Relaxed structures from a DFT study of SiH3Cl adsorbed on Co/Si-terminated CoSi(100) precovered with 1.9 (Cp) per nm²

They can include metastable forms and reference structures, such as a clean host or a free molecule. Learned potentials proposed many of the starting structures, and made any amorphous part.

A slab (C15ClCo64H18Si65), relaxed in rev-vdW-DF2 with the first 64 atoms held:
163
Lattice="12.4992 0 0 0 12.4992 0 0 0 27.5" pbc="T T F"
Co 0 2.219 6
Co 6.25 2.219 6
Co 3.125 5.344 6
Co 9.374 5.344 6
Co 0 8.469 6
Co 6.25 8.469 6
Co 3.125 11.594 6
Co 9.374 11.594 6
Si 0.983 0 6.055
Si 7.232 0 6.055
Si 4.107 3.125 6.055
Si 10.357 3.125 6.055
Si 0.983 6.25 6.055
Si 7.232 6.25 6.055
Si 4.107 9.374 6.055
Si 10.357 9.374 6.055
Si 4.687 0.58 6.874
Si 10.937 0.58 6.874
Co 2.468 1.562 6.929
Co 8.718 1.562 6.929
Si 1.562 3.704 6.874
Si 7.812 3.704 6.874
Co 5.593 4.687 6.929
Co 11.842 4.687 6.929
Si 4.687 6.829 6.874
Si 10.937 6.829 6.874
Co 2.468 7.812 6.929
Co 8.718 7.812 6.929
Si 1.562 9.954 6.874
Si 7.812 9.954 6.874
Co 5.593 10.937 6.929
Co 11.842 10.937 6.929
Co 4.687 2.468 8.21
Co 10.937 2.468 8.21
Co 1.562 5.593 8.21
Co 7.812 5.593 8.21
Co 4.687 8.718 8.21
Co 10.937 8.718 8.21
Co 1.562 11.842 8.21
Co 7.812 11.842 8.21
Si 0.58 1.562 8.264
Si 6.829 1.562 8.264
Si 3.704 4.687 8.264
Si 9.954 4.687 8.264
Si 0.58 7.812 8.264
Si 6.829 7.812 8.264
Si 3.704 10.937 8.264
Si 9.954 10.937 8.264
Co 5.344 0 9.138
Co 11.594 0 9.138
Si 3.125 0.983 9.084
Si 9.374 0.983 9.084
Co 2.219 3.125 9.138
Co 8.469 3.125 9.138
Si 0 4.107 9.084
Si 6.25 4.107 9.084
Co 5.344 6.25 9.138
Co 11.594 6.25 9.138
Si 3.125 7.232 9.084
Si 9.374 7.232 9.084
Co 2.219 9.374 9.138
Co 8.469 9.374 9.138
Si 0 10.357 9.084
Si 6.25 10.357 9.084
Co 0.011 2.221 10.423
Co 6.261 2.213 10.419
Co 3.138 5.34 10.422
Co 9.387 5.347 10.419
Co 0.016 8.476 10.422
Co 6.261 8.478 10.427
Co 3.146 11.596 10.42
Co 9.399 11.599 10.421
Si 0.985 0 10.489
Si 7.237 0.009 10.488
Si 4.106 3.112 10.49
Si 10.355 3.115 10.491
Si 0.981 6.254 10.485
Si 7.232 6.252 10.494
Si 4.112 9.376 10.496
Si 10.362 9.368 10.491
Si 4.703 0.554 11.345
Co 2.473 1.523 11.32
Co 8.724 1.536 11.32
Si 1.568 3.697 11.283
Si 7.807 3.704 11.282
Co 5.604 4.663 11.301
Co 11.843 4.676 11.332
Si 4.693 6.821 11.304
Si 10.953 6.801 11.345
Co 2.485 7.778 11.3
Co 8.728 7.777 11.318
Si 1.579 9.935 11.296
Si 7.83 9.953 11.282
Co 5.611 10.936 11.341
Co 11.86 10.927 11.343
Si 10.955 0.553 11.351
Co 4.701 2.45 12.587
Co 10.947 2.446 12.589
Co 1.61 5.619 12.591
Co 7.862 5.627 12.61
Co 4.736 8.735 12.613
Co 10.958 8.694 12.584
Co 1.625 11.845 12.594
Co 7.882 11.878 12.592
Si 9.974 4.678 12.819
Si 3.732 10.925 12.826
Si 9.993 10.935 12.827
Si 0.583 1.515 12.853
Si 6.832 1.531 12.854
Si 3.738 4.665 12.851
Si 0.592 7.767 12.864
Si 6.864 7.797 12.851
Co 2.202 3.094 13.346
Co 8.477 9.349 13.347
Co 8.434 3.113 13.351
Si 0.101 4.005 13.44
Si 6.329 4.054 13.444
Co 5.338 6.193 13.407
Co 2.226 9.302 13.388
Si 6.39 10.286 13.449
Co 11.648 6.101 13.548
Si 3.219 7.188 13.461
Si 0.119 10.244 13.458
Si 3.163 0.957 13.579
Si 9.41 0.977 13.586
Si 9.428 7.201 13.585
Co 11.662 12.34 13.56
Co 5.398 12.351 13.559
C 10.716 5.951 15.445
C 4.425 12.201 15.448
C 10.687 12.176 15.433
C 3.339 0.731 15.57
C 9.59 0.691 15.569
H 10.573 4.885 15.622
C 9.586 6.929 15.579
H 4.232 11.142 15.623
H 10.509 11.116 15.607
C 11.917 0.347 15.671
C 5.663 0.359 15.671
C 11.924 6.664 15.668
H 0.393 6.205 15.868
H 0.356 12.34 15.896
H 6.596 12.347 15.9
H 2.379 0.444 16.011
H 8.632 0.384 16
C 5.38 1.733 16.049
C 4.028 1.941 16.043
H 8.621 6.596 15.979
C 11.615 1.708 16.081
C 10.26 1.895 16.079
C 11.578 8.016 16.067
C 10.216 8.157 16.076
H 3.528 2.893 16.229
H 6.141 2.479 16.28
H 12.364 2.458 16.335
H 9.736 2.825 16.307
H 12.304 8.792 16.309
H 9.664 9.071 16.301
Cl 7.754 0.613 18.835
H 4.858 0.808 19.012
H 5.785 11.114 19.582
Si 5.95 0.087 19.714
H 6.011 0.476 21.147

A slab (C15ClCo64H18Si65), relaxed in rev-vdW-DF2 with the first 64 atoms held:
163
Lattice="12.4992 0 0 0 12.4992 0 0 0 27.5" pbc="T T F"
Co 0 2.219 6
Co 6.25 2.219 6
Co 3.125 5.344 6
Co 9.374 5.344 6
Co 0 8.469 6
Co 6.25 8.469 6
Co 3.125 11.594 6
Co 9.374 11.594 6
Si 0.983 0 6.055
Si 7.232 0 6.055
Si 4.107 3.125 6.055
Si 10.357 3.125 6.055
Si 0.983 6.25 6.055
Si 7.232 6.25 6.055
Si 4.107 9.374 6.055
Si 10.357 9.374 6.055
Si 4.687 0.58 6.874
Si 10.937 0.58 6.874
Co 2.468 1.562 6.929
Co 8.718 1.562 6.929
Si 1.562 3.704 6.874
Si 7.812 3.704 6.874
Co 5.593 4.687 6.929
Co 11.842 4.687 6.929
Si 4.687 6.829 6.874
Si 10.937 6.829 6.874
Co 2.468 7.812 6.929
Co 8.718 7.812 6.929
Si 1.562 9.954 6.874
Si 7.812 9.954 6.874
Co 5.593 10.937 6.929
Co 11.842 10.937 6.929
Co 4.687 2.468 8.21
Co 10.937 2.468 8.21
Co 1.562 5.593 8.21
Co 7.812 5.593 8.21
Co 4.687 8.718 8.21
Co 10.937 8.718 8.21
Co 1.562 11.842 8.21
Co 7.812 11.842 8.21
Si 0.58 1.562 8.264
Si 6.829 1.562 8.264
Si 3.704 4.687 8.264
Si 9.954 4.687 8.264
Si 0.58 7.812 8.264
Si 6.829 7.812 8.264
Si 3.704 10.937 8.264
Si 9.954 10.937 8.264
Co 5.344 0 9.138
Co 11.594 0 9.138
Si 3.125 0.983 9.084
Si 9.374 0.983 9.084
Co 2.219 3.125 9.138
Co 8.469 3.125 9.138
Si 0 4.107 9.084
Si 6.25 4.107 9.084
Co 5.344 6.25 9.138
Co 11.594 6.25 9.138
Si 3.125 7.232 9.084
Si 9.374 7.232 9.084
Co 2.219 9.374 9.138
Co 8.469 9.374 9.138
Si 0 10.357 9.084
Si 6.25 10.357 9.084
Co 0.012 2.229 10.425
Co 6.266 2.227 10.42
Co 3.149 5.35 10.419
Co 9.395 5.347 10.419
Co 0.011 8.463 10.418
Co 6.261 8.472 10.421
Co 3.136 11.597 10.417
Co 9.387 11.59 10.421
Si 0.982 0.002 10.494
Si 7.23 0.005 10.486
Si 4.112 3.119 10.492
Si 10.362 3.127 10.496
Si 0.987 6.259 10.489
Si 7.234 6.251 10.49
Si 4.105 9.365 10.492
Si 10.355 9.362 10.492
Si 4.704 0.551 11.344
Si 10.943 0.572 11.303
Co 2.478 1.526 11.319
Co 8.735 1.528 11.3
Si 1.581 3.703 11.281
Si 7.829 3.685 11.295
Co 5.611 4.678 11.344
Co 11.861 4.686 11.341
Si 4.705 6.803 11.349
Si 10.952 6.803 11.344
Co 2.474 7.785 11.32
Co 8.723 7.772 11.321
Si 7.819 9.946 11.282
Si 1.557 9.953 11.281
Co 5.593 10.925 11.334
Co 11.854 10.914 11.301
Co 4.709 2.443 12.585
Co 10.987 2.486 12.613
Co 1.634 5.628 12.593
Co 7.875 5.596 12.595
Co 4.699 8.695 12.589
Co 10.95 8.699 12.588
Co 1.613 11.876 12.609
Co 7.862 11.868 12.592
Si 3.745 4.685 12.828
Si 9.983 4.676 12.828
Si 3.726 10.927 12.821
Si 0.616 1.547 12.854
Si 6.843 1.516 12.87
Si 0.583 7.78 12.857
Si 6.835 7.763 12.858
Si 9.99 10.915 12.854
Co 2.229 3.1 13.347
Co 8.452 9.344 13.347
Co 2.185 9.364 13.35
Co 8.477 3.053 13.387
Si 0.143 4.035 13.449
Si 0.079 10.305 13.442
Si 6.352 10.253 13.438
Co 11.589 12.445 13.406
Si 9.471 0.939 13.459
Si 6.371 3.993 13.456
Co 5.402 12.348 13.549
Si 3.18 0.95 13.583
Co 5.413 6.089 13.562
Co 11.65 6.1 13.56
Si 3.161 7.229 13.582
Si 9.412 7.207 13.58
C 4.431 5.924 15.43
C 10.674 5.951 15.448
C 4.469 12.194 15.448
C 3.339 0.674 15.576
H 4.247 4.863 15.596
H 10.484 4.893 15.628
C 3.342 6.947 15.571
C 9.589 6.98 15.573
H 4.327 11.129 15.627
C 5.677 0.408 15.671
C 5.666 6.583 15.672
C 11.912 6.609 15.669
H 0.345 6.094 15.894
H 6.599 6.069 15.898
H 6.644 12.448 15.874
H 2.375 0.344 15.978
H 2.372 6.651 15.984
H 8.63 6.692 16.015
C 10.277 8.189 16.049
C 5.331 1.761 16.065
C 3.969 1.903 16.067
C 5.374 7.944 16.089
C 11.629 7.981 16.052
C 4.02 8.143 16.088
H 9.777 9.139 16.239
H 6.056 2.539 16.303
H 3.415 2.819 16.272
H 6.129 8.687 16.346
H 12.388 8.729 16.281
H 3.505 9.076 16.318
H 1.729 4.437 17.118
H 3.822 4.748 18.329
Si 2.34 4.767 18.438
H 1.857 6.09 18.911
Cl 1.755 3.315 19.787
